Calculated properties

formula & space group & case & functional & remark & result \\
\hline
Ag3 In1 Sb2 & I4/mmm & - & WC & doubtful & DOS near E$_F$ (about ±0.2 eV) 0.381 states/eV per atom \\
C3 Nb1 Ta1 Ti1 & Imm2 & - & hybrid DFT (HSE06) & - & DOS near E$_F$ (about ±0.2 eV) 0.249 states/eV per atom \\
N3 Ti2 Y1 & P$\bar{3}$m1 & cell parameters taken from YHf$_2$N$_3$ & DFT (PBEsol) & - & DOS near E$_F$ (about ±0.2 eV) 0.401 states/eV per atom \\
AgGaO2 & I-42d & +2.4% uniaxial strain along [110], other dimensions held & DFT (PBEsol) & - & DOS near E$_F$ (about ±0.2 eV) 0.265 states/eV per atom; strain energy E$_s$ 3.898 meV atom⁻¹; applied uniaxial stress (σ > 0 for tension) 3.728 GPa \\
As2 La3 O1 & Immm & - & DFT-LDA & - & DOS near E$_F$ (about ±0.2 eV) 0.324 states/eV per atom \\
Cu1 Pd2 Zr1 & I4/mmm & cell parameters taken from ZrPd$_2$Au & AM05 & - & DOS near E$_F$ (about ±0.2 eV) 0.414 states/eV per atom; Fermi velocity averaged over the Fermi surface 4.967 10⁵ m/s \\
Ba4AgZn & P4/mmm & - & r2SCAN+SOC & - & DOS near E$_F$ (about ±0.2 eV) 1.090 states/eV per atom \\
TaRu3Al2 & Cmmm & - & hybrid DFT (HSE06) & - & DOS near E$_F$ (about ±0.2 eV) 0.201 states/eV per atom \\